Simulation summary

HSE gives the gallium-scandium pair (GaMg–ScMg) in periclase (magnesia) (most stable geometry for each charge state) (remark: the pair may not be bound; not checked against measurements) a transition level above the valence band top at a hydrostatic volume change of -1.5% (+2/0) of 5.227 eV, a transition level above the valence band top at a hydrostatic volume change of +1.5% (+2/0) of 5.075 eV, a transition level above the valence band top at -2% biaxial strain in the (001) plane in the most favourable orientation (+2/0) of 5.246 eV, a transition level above the valence band top at +2% biaxial strain in the (001) plane in the most favourable orientation (+2/0) of 4.992 eV, a transition level above the valence band top at -1% strain under uniaxial stress along [110] in the most favourable orientation (+2/0) of 5.127 eV and a transition level above the valence band top at +1% strain under uniaxial stress along [110] in the most favourable orientation (+2/0) of 5.053 eV. HSE06 ΔSCF on r2SCAN+rVV10 geometries predicts that a Ni atom (in C3NiO3; bonded to 3 C, and to O of the surface) of the adsorbed product of the step Ni(CO)4 → Ni(CO)3* + CO on hydroxylated α-Al2O3(0001), with 15.3 bridging OH per nm² (coverage 0.73 per nm²) (remark: not checked against measurements; the product may have lower forms; less sure for a transition metal in a compound) has a core-level Ni 2p3/2 binding-energy shift (relative to Ni bonded to 4 C in gaseous Ni(CO)4) of -2.51 eV. r2SCAN on HSE06 geometries predicts that the gallium-fluorine pair (Ga_{Zr}–F_{i}) in monoclinic zirconium dioxide in #14 (charge state -1, total spin 1/2, approximate point group C1) (remark: this charge is never the stable one) has a net spin on all the F atoms of 0.00 electrons, a net spin on all the Ga atoms of 0.00 electrons, a net spin on all the O atoms of 1.03 electrons and a net spin on all the Zr atoms of -0.04 electrons. optB88-vdW//rev-vdW-DF2 gives H abstraction from cod, Cu(hfac)(cod)* → Cu(cyclo[CH2CH2CHCHCH2CHCHCH])(hfac)* + H*, on CH3-covered (3.8 nm⁻²) θ-CuAl2(001) terminated by Al (1.83 nm² cell, cod: 1,5-cyclooctadiene, hfac: hexafluoroacetylacetonate) (remark: the same calculation in rev-vdW-DF2 missed its lab check on clean surfaces' barriers; the surface itself rearranges; the search may have missed a lower arrangement of the layer; the clean surface's value is doubtful) an energy of the transition state less that on the clean surface, both relative to the gas of 0.17 eV. HSE predicts that indium substituting for tin (InSn) in rutile stannic oxide (charge +1, spin 1, about C2v symmetry, nucleus: Sn with 6 O at 2.01 to 2.18 Å, 2.18 Å from the atom with the most spin, mean of 2 alike) (remark: the isotropic part lacks core polarization) has a principal ¹¹⁹Sn hyperfine value (smallest in size) of 50.1 MHz, a principal ¹¹⁹Sn hyperfine value (middle in size) of 53.5 MHz and a principal ¹¹⁹Sn hyperfine value (largest in size) of 60.2 MHz. r2SCAN+rVV10 gives a bilayer of α-In2Se3-type Al2Se3 (fourfold side up) on α-In2Se3-type Al2Se3 (fourfold side down) with its upper layer shifted 7/12 of the cell's long diagonal from AbBcA AbCcA stacking (sites lettered from the bottom, anions in capitals, AbBcA BcAaB is at 1/3) (remark: not checked against measurements) an energy relative to AbBcA BcAaB stacking of 12.51 meV per unit cell and an interlayer spacing between the facing atomic planes of 3.431 Å. r²SCAN gives an O atom (bonded to 4 In; 2.92 Å from the defect) at an O vacancy (charge +2; the missing O was bonded to 3 In and 1 Ga; nearest metals In at 2.2 Å, In at 2.3 Å, Ga at 2.4 Å, In at 2.5 Å and In at 3.3 Å) in amorphous indium gallium zinc oxide with an atomic ratio of In:Ga:Zn = 2:1:1 (remark: not checked against measurements; a learned potential made the glass; without the cell's charged background, about 0.2 eV higher per unit of positive charge; with the core hole its sign may differ) an initial-state O 1s binding-energy shift (relative to its element's mean in the defect-free film) of 0.58 eV and an initial-state O 1s binding-energy shift (relative to the same atom without the defect) of 0.28 eV. r2SCAN+rVV10 predicts that the band of the bend of SiH bonded to three Si (6 modes per cell) at the reacting site after the step Si-H* + SiCl4 → Si-SiCl3* + HCl on Si(100)-(2×1) with the dangling bond of each dimer atom saturated by H (A_cell = 1.2 nm²) (remark: not checked against measurements; the product may have lower forms) has an infrared intensity (per cell, field normal to the surface) of 0.8 km/mol. LAK on r2SCAN geometries predicts that an O atom (bonded to 2 In and 2 Zn at 1.93 to 2.19 Å) in amorphous In-Zn oxide (In:Zn = 2:1) (defect-free, quenched sample 5) (remark: such values missed their lab check; a learned potential made the glass) has a quadrupole coupling C_Q of ¹⁷O of -1.76 MHz. optB88-vdW//rev-vdW-DF2 predicts that BHOC(CF3)(CHC(CF3)(O))* → BOC(CF3)(CHC(CF3)(O))* + H* on Ir(100) (remark: not checked against measurements) has a reaction energy (each species adsorbed separately) of -0.65 eV. TASK predicts that a silicon vacancy close to the Si(001)/Si4O5N2 interface (2.1 Å into the Si from interface 1, at a site bonded to 4 Si) (remark: one site in one model; a nearby site is lower; a lower state of another sort isn't counted; a broken-symmetry spin state; the same calculation in HSE06 missed its lab check) has a transition level above valence band of Si (+1/0) of 0.14 eV and a transition level above valence band of Si (0/-1) of 0.60 eV. PBEsol on r2SCAN+rVV10 geometries predicts that the 180° domain wall on (010) in polar orthorhombic (Pca21) Zr0.875Ce0.125O2 (with the tetragonal pattern kept and the polar layers in register, one random arrangement of 216 sites) (remark: not checked against measurements; the walls aren't all flat) has a wall energy of 167 mJ/m². r²SCAN gives a single oxygen vacancy with an added NH unit near the amorphous HfO2/amorphous SiO2 heterointerface (d_int = 1.2 Å (in a-HfO2, from interface #1)) (remark: one site in one model; a metastable level in HSE06; the passivant doesn't stay bonded at the defect; the defect moves or rebonds away from this site; includes a wider rearrangement of the stack; an unsure charge correction; the same calculation in HSE06 missed its lab check) a transition level above valence band of amorphous HfO2 (+4/+3) of 1.08 eV. GGA-PBEsol predicts that In at the Σ3 (110) twist grain boundary in bcc Mo (one solute atom per 0.84 nm²) (remark: only its sign in r2SCAN was checked against measurements) has a Rice-Wang change in the work of separation per solute atom (negative if embrittling) (solute at its most stable site on either fracture surface) of -2.08 eV. GGA-PBEsol predicts that structurally amorphous Ir50Ti50 (melt-quench model) (remark: a learned potential made the glass) has a density of states at the Fermi level of 0.78 states/(eV atom). transition-state theory with Eckart tunneling on PBE0-D3(BJ)//ωB97X-D3(BJ) gives the gas-phase abstraction Al(CH3CH(CH3)O)(CH3)2 + H → Al(CH3CH(CH3)O)(CH2)(CH3) + H2 a log10 of the rate constant in cm³ molecule⁻¹ s⁻¹ (100 °C, high-pressure limit) of -13.6, a log10 of the rate constant in cm³ molecule⁻¹ s⁻¹ (200 °C, high-pressure limit) of -13.1, a log10 of the rate constant in cm³ molecule⁻¹ s⁻¹ (300 °C, high-pressure limit) of -12.7 and a log10 of the rate constant in cm³ molecule⁻¹ s⁻¹ (400 °C, high-pressure limit) of -12.4. rev-vdW-DF2 gives the loss of one Br atom from adsorbed Hf(NH)Br3 to the Hf/N-terminated HfN(100) surface, leaving Hf(NH)Br2* and Br* a Hf-Br distance in the transition state (breaking bond) of 4.28 Å, a magnitude of the transition state's imaginary frequency (rigid slab) of 23 cm-1, a net Bader charge on the adsorbate in the transition state of -1.21 e and a zero-point correction to the forward barrier of -0.01 eV. HSE06 on r2SCAN geometries predicts that a Ga atom (bonded to 4 O; 3.22 Å from the defect) at an O vacancy (charge 0; the missing O was bonded to 1 In and 2 Ga; nearest metals Ga at 1.5 Å, In at 1.8 Å, Ga at 2.3 Å, Ga at 3.2 Å and Ga at 3.4 Å) in non-crystalline In-Ga oxide of metal composition In:Ga = 1:5 (remark: such values missed their lab check; a learned potential made the glass) has a quadrupole coupling C_Q of ⁷¹Ga of -7.1 MHz. HSE predicts that C on O's site in HfO2 in Pca21 (on the O site with 4 Hf neighbours at a mean 2.18 Å, net spin 0 μB at charge +2 and 1 μB at charge +1, in a metastable form at charge +1) (remark: it has rearranged away from the named sites) has a transition level above valence band (+2/+1) of 4.51 eV and a transition level below conduction band (+2/+1) of 1.58 eV. r²SCAN gives an interstitial lithium atom (Li_{i}) in titanium monosilicide in #62 a Bader charge of Li of 0.76 e, a magnetic moment of Li of 0 μB, a relaxation volume of 9.7 Å³, a shortest Li-Ti distance of 2.24 Å and a shortest Li-Si distance of 2.32 Å. scalar-relativistic CCSD(T) gives the V + Co system (two neutral atoms in free space) (lowest state identified, atoms colliding head-on, vs. initial relative kinetic energy) (remark: not checked against measurements; a point of its curve is missing) a distance of closest approach (at 30 eV) of 1.102 Å. PBEsol on r2SCAN+rVV10 geometries gives an MFM capacitor at V = 0 (film: Pca21 HfO2 (111), both electrodes: Ru (0001)) (6 cation planes thick, hcp Ru strained to fit the film, abrupt single-domain model, polarization counted from cubic fluorite, with 1/2 O removed for each outermost cation at its top interface, polarized away from the top interface) (remark: the same calculation in HSE06 missed its lab check) an electron barrier (interface that the polarization points away from) of 1.66 eV, an electron barrier (interface that the polarization points toward) of 2.01 eV, a hole barrier (interface that the polarization points away from) of 2.71 eV and a hole barrier (interface that the polarization points toward) of 2.35 eV. HSE06 on r2SCAN geometries gives a Ga atom (bonded to 4 O; 3.03 Å from the defect) at interstitial H (charge +1; as a hydroxyl; nearest metals Ga at 2.4 Å, Ga at 2.5 Å, Ga at 2.9 Å, Ga at 3.0 Å and Ga at 3.0 Å) in amorphous Ga-Zn oxide (Ga:Zn = 5:1) (remark: such values missed their lab check; a learned potential made the glass) a quadrupole coupling C_Q of ⁷¹Ga of -25.8 MHz. rev-vdW-DF2 gives the reaction Ni(PF3)4(g) + SiH3Cl(g) → NiSi(s) + 4 PF3(g) + H2(g) + HCl(g) (remark: this method missed its lab check, putting depositions too far uphill) an electronic reaction energy of 1.45 eV, a reaction free energy with each gas at 1 bar (200 °C) of -1.64 eV, a reaction free energy with each gas at 1 bar (300 °C) of -2.21 eV and a reaction free energy with each gas at 1 bar (400 °C) of -2.79 eV.